First-principles data

transition-state theory on HSE06-D3(BJ)//r2SCAN+rVV10 predicts that the reaction FC6H4NH2 → C6H5FN* + H* (by N-H scission, opening one of the surface's Si-O bonds) on a-SiO2 (4.1 OH/nm²) (in-plane cell area 1.45 nm², pressure of the gas 10 Pa) (remark: r2SCAN+rVV10 missed its lab check on sticking probabilities; one patch of a glass that a learned potential made; the product can fall back, so it assumes a further step that takes 1 s; the slab has a lower form; with estimated vibrations) has a log10 of the net rate per site in s⁻¹ at 150 °C, for this reaction in the absence of competing ones of -10.6, a log10 of the net rate per site in s⁻¹ at 250 °C, for this reaction in the absence of competing ones of -10.0, a log10 of the net rate per site in s⁻¹ at 350 °C, for this reaction in the absence of competing ones of -10.7 and a log10 of the net rate per site in s⁻¹ at 450 °C, for this reaction in the absence of competing ones of -11.3.
rev-vdW-DF2 gives SiH3SiH2SiH2* on Si-terminated IrSi(011) (setting with b < a < c) (remark: this method missed its lab check; an adsorbate has partly split; some starts fell apart, so it may be short-lived) an E_f (vs. SiH4(g), H2(g)) of -2.20 eV.